{"compound": "hafnium monocarbide", "space_group": "#225", "system": "Ag on the Hf site", "method": "r2SCAN meta-GGA", "Bader charge of Ag [e]": 0.51, "magnetic moment of Ag [μB]": 0, "relaxation volume [Å³]": 0.5, "shortest Ag-C distance [Å]": 2.39}